First-principles data

DD-RSH-CAM run on ordered Ga₀.₇₅Al₀.₂₅P (No. 215), Liᵢ, ordered alloy finished: d_min(Li–P), q = +1 = 2.38 Å
DD-RSH-CAM run on ordered In₀.₂₅Al₀.₇₅P (No. 215), Li_In, ordered alloy (remark: this charge state isn't settled) finished: d_min(Li–P), q = +1 = 2.54 Å, Li dopant offset from the lattice site at q = +1 = 0.08 Å